Crystal, Symmetry, System, Theory, Remark, Result
L12 Pt3Ag, Pm-3m, -, r²SCAN + SOC + Boltzmann transport, the same calculation in r2SCAN missed its lab check, "electron mean free path at 295 K, as ρλ over the phonon-limited resistivity 5.53 nm; current-weighted electron mean free path at 295 K 6.98 nm"
"SiMe3(OEt) adsorbed on hydroxylated monoclinic HfO2(-111), with 2.3 terminal OH and 2.3 bridging OH per nm²", -, "coverage 0.76 per nm², intact", r²SCAN+rVV10, not checked against measurements, adsorption energy (negative if bound) -1.29 eV
bare W(110), -, "ordered monolayer of the carboxylic acid C12H24O3 (R-COOH → RCOO* + ½ H2, R = 11-hydroxyundecyl), 3.54 molecules per nm², 1 per cell", rev-vdW-DF2, "this kind of calculation missed its lab check; such tilts were far too large; a carboxylate has bent over, and binds through its carbon too", tilt of the tails from the surface normal 54 degrees
AlAs, -, "Si atom occupying an As lattice site, charge -1, no free-carrier scattering, 1e20 defects/cm³", r²SCAN + T-matrix and Boltzmann transport, this method missed its lab check on dopants that give free carriers; the defect's scattering is probably a little low, lattice thermal conductivity at 300 K (free paths limited by boundaries to 20 nm) 8.40 W/(m K); lattice thermal conductivity at 300 K (free paths limited by boundaries to 100 nm) 21.1 W/(m K); lattice thermal conductivity at 300 K (free paths limited by boundaries to 1000 nm) 44.6 W/(m K)
Ruddlesden-Popper phase Sr2TiO4 with 2 K-for-Sr and 2 Ta-for-Ti substitutions per 4 formula units, -, "lowest arrangement found, stress-free, space group P4mm, the ideal Ruddlesden-Popper cell's axes a ≤ b", r²SCAN+rVV10, not checked against measurements, lattice constant a 3.926 Å; lattice constant b 3.926 Å; lattice constant c 12.772 Å; volume per formula unit 98.45 Å³; mean bond angle at the anions that join octahedra 174.6 degrees
Cu, Fm-3m, "pair of boron interstitials, 108-site supercell, 1.75 Å apart, sharing 2 host neighbours, each B beside 6 Cu", RPBE on rescaled r²SCAN geometries, "not checked against measurements; the lone B has another site of nearly the same energy; the interaction reaches far, so further shells and periodic images may matter", binding energy (positive if they attract) 0.375 eV
amorphous In-Ga-Zn oxide (In:Ga:Zn = 5:1:3), -, "O atom (of a hydroxyl; neighbours Zn at 1.96 Å (which has 4 O), In at 2.20 Å (6 O), In at 2.63 Å (6 O); H at 0.997 Å; 1.0 Å from the defect) at interstitial H (charge +1; as a hydroxyl; nearest metals Zn at 2.4 Å, In at 2.5 Å, In at 2.8 Å, In at 3.0 Å and In at 3.1 Å), 1 eV broadening, energy scale calibrated to ZnO's measured peak", r²SCAN with a full core hole, not checked against measurements; a learned potential made the glass, peak cross-section of the O K-edge absorption (the only peak) 1.32 Mb
ion-pair dissociation of gaseous MgBr into Mg⁺ and Br⁻ by electron impact, -, -, CCSD(T)//ωB97X-D3(BJ), not checked against measurements, thermochemical threshold energy at 0 K 6.95 eV
ZrB2, P6/mmm, "vacancy-assisted Mo migration, on Zr's site, paired with a vacancy of Zr", RPBE on r²SCAN geometries, not checked against measurements; activation energies built on it missed their lab check, migration barrier (within the (001) plane) 6.25 eV; upper bound on the migration barrier (in all three dimensions) 8.04 eV; top of the highest hop in which the guest moves (above the lowest guest-vacancy pair) 6.25 eV
Ti-alloyed polar Pca2₁ ZrO2 with Ti on 9.38% of cation sites, -, "stress-free, one quasi-random Zr29Ti3O64 cell", DFT-HSE06, not checked against measurements, calculated band gap (counting any defect levels) 4.87 eV
cubic Y2O3, Ia-3, "Na atom occupying an Y lattice site, on the 8a site with 6 O neighbours at a mean 2.28 Å", DFT-r2SCAN, this charge state isn't settled, "local moment on the Na atom (charge +1, in its PAW sphere) 0.00 μB"
Ti-alloyed polar Pca2₁ Hf0.5Zr0.5O2 with Ti on 6.25% of cation sites, -, "(001) film at -3% biaxial strain, one quasi-random Hf15Zr15Ti2O64 cell, lowest unconstrained path found for polarization reversal in 32 formula units", DFT-PBEsol, not checked against measurements; the path passes a structure below both polar states, switching barrier 25.8 meV per formula unit